DFT results

Bi2Eu (space group #63) by r2SCAN+rVV10 → bulk modulus B 44 GPa
SrCaO2H2Br2 (space group #156) by DFT (r2SCAN) → volume per atom 19 Å³ per atom
Nb3Bi2Se6 (space group #193) by r2SCAN+rVV10 → modulus of the niobium nuclear quadrupole coupling e²Qq/h 43.4 MHz, Nb NQR frequency ν_NQR (highest line) 7.20 MHz
AlFe6Ta5 (space group #71) by DFT (r2SCAN) → NN Ta–Fe separation 2.59 angstrom, NN Fe–Al separation 2.63 angstrom
Fe5YP3 (space group #62) by DFT (r2SCAN) → magnetic moment 0.0 μ_B/atom
Pt2ScYSb2 (space group #6) by DFT (r2SCAN) → E_f -1.3 eV per atom
HfZr2Fe2Pd2As4 (space group Pm) by DFT (r2SCAN) → NN Fe–As separation 2.44 angstrom, Fe–Fe nearest-neighbor distance 2.48 angstrom, NN Pd–As separation 2.48 angstrom, NN Zr–As separation 2.61 angstrom, NN Hf–As separation 2.73 angstrom
MnSr2SbO6 (space group #87) by r2SCAN+U → magnetic moment 0.4 μ_B/atom